First-principles data

According to MACE-MPA-0 (machine-learned potential), tetragonal La4Sn2O (space group I4/mmm, tetragonal) has a modulus of rigidity (Hill average) of 26.31 GPa, an aggregate Young's modulus Y (VRH) of 67.53 GPa, an elastic modulus C11 of 96.41 GPa, an elastic modulus C12 of 36.78 GPa, an elastic modulus C13 of 30.31 GPa and an elastic modulus C33 of 82.15 GPa.

At the PBEsol level, monoclinic Ca2PbSnO6 (space group P21/c, monoclinic) shows a modulus of rigidity (Hill average) of 65.37 GPa, an aggregate Young's modulus Y (VRH) of 169.3 GPa, a polycrystalline Poisson's ratio ν (Hill average) of 0.295, a longitudinal sound speed in the polycrystalline material of 5.919 km/s and a polycrystalline shear wave velocity of 3.192 km/s.

At the SevenNet-0 (machine-learned potential) level, La4Sn3PbO4 (space group I4mm) shows a modulus of rigidity (Hill average) of 15.22 GPa, an aggregate Young's modulus Y (VRH) of 41.63 GPa, a frequency of the highest optical mode at Γ in the computed cell of 421.5 cm-1, a mixing enthalpy with respect to P4/nmm LaSnO and P4/nmm LaPbO of 8.104 meV/atom, a polycrystalline Poisson's ratio ν (Hill average) of 0.368 and a longitudinal sound speed in the polycrystalline material of 3.265 km/s.

According to PET-OMat-S (machine-learned potential), triclinic Cu2ZnCdGa2S6 (space group P1, triclinic) has a modulus of rigidity (Hill average) of 29.82 GPa, an aggregate Young's modulus Y (VRH) of 78.01 GPa, a frequency of the highest optical mode at Γ in the computed cell of 348.8 cm-1, a mixing enthalpy with respect to Cm CuCdGaS3 and Cm CuZnGaS3 of -1.026 meV/atom, a polycrystalline Poisson's ratio ν (Hill average) of 0.308 and a longitudinal sound speed in the polycrystalline material of 4.983 km/s.